Crystal	Space group	Case	Theory	Remark	Result
As2Se3	C2/m	Zn on As's site, on the 4i site with 6 Se neighbours at a mean 2.68 Å	DD-RSH-CAM + a hydrogenic model with r2SCAN's band mass	this method missed its lab check	ε(-/0) − E_v 0.00 eV; E_c − ε(-/0) 0.94 eV
clean (-111)-oriented monoclinic HfO2 surface	-	Si atom (bonded to 4 Cl, and to O of the surface) of intact adsorbed SiCl4, adsorbed at a surface density of 0.76 × 10¹⁴ per cm²	r2SCAN+rVV10	at best metastable, as a reacted form is lower	shortest Si–Cl bond 2.11 Å; longest Si–Cl bond 2.21 Å; silicon–oxygen bond distance to the surface 1.68 Å; height above the topmost non-hydrogen atom of the adsorbate-free surface 1.7 Å
gaseous HfCl3(NHMe2)	-	name: trichloro(dimethylamine)hafnium	ωB97M-V//ωB97X-D3(BJ)	not checked against measurements	adiabatic electron affinity EA_ad 0.76 eV
SiH2Br2 adsorbed on Si-terminated hexagonal MoSi2(10-11)	-	-	optB88-vdW//rev-vdW-DF2	the same calculation in rev-vdW-DF2 missed its lab check on binding energies	ΔG of adsorption at 200 °C and a pressure of 10 Pa, harmonic adsorbate model 0.65 eV; ΔG of adsorption at 300 °C and a pressure of 10 Pa, harmonic adsorbate model 0.89 eV; ΔG of adsorption at 400 °C and a pressure of 10 Pa, harmonic adsorbate model 1.13 eV
In/Ta co-doped orthorhombic Pbcn HfO2 with 6.25% In and 6.25% Ta on the cation sites	-	fully relaxed, single Hf28In2Ta2O64 SQS	r2SCAN+rVV10	-	effective coordination number of In 5.9; average bond length of In 2.149 Å; effective coordination number of Hf 5.8; average bond length of Hf 2.079 Å; effective coordination number of Ta 5.7; average bond length of Ta 1.987 Å
bare TiN(100) slab	-	MoF6 adsorbed on a full inhibitor layer of butanal (bound by butanal → C4H7O* + ½ H2; 5.6 per nm²), supercell area of 1.78 nm²	rev-vdW-DF2//r2SCAN+rVV10	not checked against measurements; it binds more strongly between the inhibitors; the adsorbed precursor is ionized, so this holds only at about one per cell	adsorption energy for molecular (undissociated) adsorption, negative if favorable -1.09 eV
gas-phase dissociative electron attachment e⁻ + TeCl(OMe) → Te(OMe) + Cl⁻	-	-	ωB97M-V//ωB97X-D3(BJ)	not checked against measurements	E_th (thermochemical, 0 K) -0.86 eV
amorphous InGaZnO_x (In/Ga/Zn molar ratio 3/1/2)	-	O atom (neighbours Zn at 1.94 Å (which has 5 O), In at 2.12 Å (5 O), In at 2.31 Å (6 O), In at 2.33 Å (6 O)), quenched sample no. 1, free of defects, convolved with a 1 eV broadening function, energies calibrated on the observed peak of ZnO	LAK with a full core hole on r2SCAN geometries	such values missed their lab check; a learned potential made the glass	rising-edge energy at 0.25 Mb in the O K-edge absorption spectrum 531.73 eV; O K-edge absorption centroid position in the 528–548 eV window 538.22 eV; location of the 1st of 2 maxima in the O K-edge absorption cross-section 533.2 eV; energy of the 2nd of 2 peaks in the O K-edge XANES 536.3 eV
SiGe (F-43m) with Bi on 6.25% of the Ge sites (1.5×10²¹ cm⁻³)	-	ordered alloy, periodic array of neutral dopants, at the undoped r2SCAN lattice, no spin-orbit coupling	TASK on r2SCAN geometries	the same calculation in HSE06 missed its lab check; the sampled k-points may miss some valleys	optical effective mass of the conduction electrons 0.372 m0; unscreened plasma frequency 2.33 eV
the gas-phase reaction Ir(Me-amd)(C2H4)2 → Ir(C2H4)2 + Me-amd	-	Me-amd: N,N'-dimethylacetamidinato	ωB97M(2)//PBE0-D3(BJ)	not checked against measurements; far from the other functionals	bond-breaking enthalpy at 298 K 364.0 kJ mol⁻¹
V (vanadium metal)	Im-3m	migration of the N interstitial	RPBE + harmonic transition-state theory on rescaled r2SCAN geometries and vibrations	the same calculation in r2SCAN missed its lab check on diffusivities; run without spin, though r2SCAN would give the crystal moments	log10 of the diffusion coefficient in m²/s at 100 °C -25.4; log10 of the diffusion coefficient in m²/s at 400 °C -17.0; log10 of the diffusion coefficient in m²/s at 800 °C -13.2; activation energy for diffusion from the Arrhenius slope at 400 °C 1.39 eV; log₁₀[D₀/(m² s⁻¹)] at 400 °C -6.6
non-crystalline InGaZnO4	-	reaction Zn-O + HF → Zn-F + H-O of one molecule with one Zn-O bond, for one 2.08 Å bond taken as typical, with O (coordinated to 3 Zn and 1 In, at 86°, 110° and 116° to the bond) displaced from the attacked Zn (5-fold coordinated by O)	r2SCAN+rVV10	a learned potential made the glass; other bonds change too; the molecule falls apart with no barrier	reaction-energy zero-point correction ΔZPE (free gas and pristine glass as reference) 0.10 eV